cubic RbKMg<sub>2</sub>F<sub>6</sub> (Fm-3m) by PBE → signed birefringence (n<sub>ε</sub> − n<sub>ω</sub>) 0.000
body-centered cubic metallic lithium, biaxially strained by -1.5% in the (001) plane by r2SCAN → room-temperature resistivity 10.0 μΩ·cm; vs measured: unstrained Li (Im-3m): resistivity 8.55 μΩ cm (DC)
tetragonal Nb<sub>2</sub>VCN<sub>2</sub> (I4mm) by PBEsol → ρλ perpendicular to the c-axis 4.731 10⁻¹⁶ Ω m², c-axis resistivity–mean free path product 7.890 10⁻¹⁶ Ω m², Poisson's ratio from the Hill-averaged bulk and shear moduli 0.282, polycrystalline longitudinal sound velocity 8.398 km/s, transverse elastic wave velocity in the polycrystal 4.627 km/s, θ<sub>D</sub>^el 710.3 K
monoclinic NbP<sub>2</sub> (niobium diphosphide) (C2/m) by PBE → V/N 16.1 Å³ per atom